{"compound": "Li5Al3V2O10", "space_group": "C2/m", "method": "r²SCAN+U", "density [g/cm³]": 3.78, "energy above competing phases [meV/atom]": 50}
{"compound": "Ba2SbTe", "space_group": "I4_1/amd", "system": "nonmagnetic calculation", "method": "r2SCAN meta-GGA", "density [g/cm³]": 4.65, "cohesive energy [eV/atom]": 3.72}
{"compound": "RbMgRu4SiAs3", "space_group": "I4/mmm", "method": "r2SCAN meta-GGA", "density [g/cm³]": 6.49, "energy above competing phases [meV/atom]": 9, "cohesive energy [eV/atom]": 4.61, "states at Fermi level [per eV per atom]": 0.20}
{"compound": "CeCrFeB6", "space_group": "Imm2", "method": "r2SCAN meta-GGA", "density [g/cm³]": 6.32, "energy above competing phases [meV/atom]": 9, "cohesive energy [eV/atom]": 6.00, "states at Fermi level [per eV per atom]": 0.44}
{"compound": "Co4Cr16O39", "space_group": "Pmm2", "method": "r²SCAN+U", "density [g/cm³]": 5.00, "energy above competing phases [meV/atom]": 67, "states at Fermi level [per eV per atom]": 0.18}
{"compound": "CeCoSi2", "space_group": "Cmcm", "method": "DFT (PBE)", "density [g/cm³]": 6.31, "cohesive energy [eV/atom]": 5.41, "states at Fermi level [per eV per atom]": 0.89}
{"compound": "Ca2Pt3O8", "space_group": "R-3m", "method": "DFT (PBE)", "density [g/cm³]": 7.06, "energy above competing phases [meV/atom]": 193, "cohesive energy [eV/atom]": 4.68}
{"compound": "LiMnVF6", "space_group": "P321", "method": "r²SCAN+U", "density [g/cm³]": 3.71, "energy above competing phases [meV/atom]": -13, "experimental value": "density = 3.705 g/cm³ (trigonal, LiMnGaF6 type, X-ray density)"}
{"compound": "Mn2AlIrO6", "space_group": "R3", "method": "r²SCAN+U", "density [g/cm³]": 6.81, "energy above competing phases [meV/atom]": 89, "states at Fermi level [per eV per atom]": 0.17}
{"compound": "CsNaTiO3", "space_group": "Cmcm", "method": "DFT (PBE)", "density [g/cm³]": 4.24, "energy above competing phases [meV/atom]": 0, "cohesive energy [eV/atom]": 5.15}
{"compound": "Sc3Zr2TiSi4", "space_group": "P-4n2", "method": "DFT (PBE)", "density [g/cm³]": 4.30, "energy above competing phases [meV/atom]": 50, "cohesive energy [eV/atom]": 5.61, "states at Fermi level [per eV per atom]": 0.82}
{"compound": "Pt2TeCl2", "space_group": "Imm2", "method": "rev-vdW-DF2", "density [g/cm³]": 8.57}